Simulation summary

Within rev-vdW-DF2, a single Ir-for-Si substitution in the top atomic plane of the Si/Ti-terminated C54-TiSi2(131) slab (axis convention a < b < c) (remark: metastable, as a structure with a displaced host atom lies lower) is found to have a perpendicular height of iridium measured from the outermost atoms of the clean surface of -0.06 Å, an Ir displacement from the ideal lattice site of 0.25 Å, a nearest-neighbor Ir–Ti distance of 2.52 Å, a nearest-neighbor Ir–Si distance of 2.56 Å, a Bader charge of the iridium atom of -1.23 e and a maximum displacement of the host atoms of 0.20 Å.
Within rev-vdW-DF2, Ir in place of one Si atom 1.5 Å below the Si-terminated IrSi(011) surface (axes b < a < c) (remark: a whole plane shifted sideways, so it may depend on the slab's size) is found to have a perpendicular height of iridium measured from the outermost atoms of the clean surface of -1.52 Å, an Ir displacement from the ideal lattice site of 0.41 Å, a nearest-neighbor Ir–Si distance of 2.40 Å, a r(Ir–Ir) to the nearest neighbouring Ir atom of 2.54 Å, a Bader charge of the iridium atom of -0.32 e and a maximum displacement of the host atoms of 0.58 Å.